Task: estimate the r2SCAN+rVV10 result for orthorhombic Hg1 O3 Pb1 [Cmcm] (remark: doubtful: it includes the strain energy of another functional's geometry).
Answer: E_form -0.78 eV/atom

Task: estimate the DFT-LDA result for rhombohedral Hg1 Pb3 Se4 [R-3m] (remark: doubtful: it includes the strain energy of another functional's geometry).
Answer: E_form -0.37 eV/atom

Q: What does SevenNet-0 (machine-learned potential) give for PdIn3 [P63/mmc] (remark: doubtful: it relaxed to a cell whose proportions differ from the given one's by over 8%)?
A: The E_form is -0.19 eV/atom.

Q: What does r2SCAN+SOC give for orthorhombic B4 Ga1 Ta1 [Pmmm] (remark: doubtful: it includes the strain energy of another functional's geometry)?
A: The E_form is 0.01 eV/atom.

Q: What does DFT (PBEsol) give for monoclinic Cd1 Hg1 S2 Se2 Sn1 [C2]?
A: The E_form is -0.36 eV/atom.

Task: estimate the DFT (PBE) result for orthorhombic Al1 Cs1 S1 Te1 [Pmm2].
Answer: E_form -0.82 eV/atom

Q: What does r2SCAN meta-GGA give for hexagonal ordered W0.5Mo0.5SSe [P-6m2] (remark: doubtful: it includes the strain energy of another functional's geometry)?
A: The E_form is -0.79 eV/atom.

Task: estimate the DFT-LDA result for rhombohedral C1 Mo2 Si1 [R-3m].
Answer: E_form -0.16 eV/atom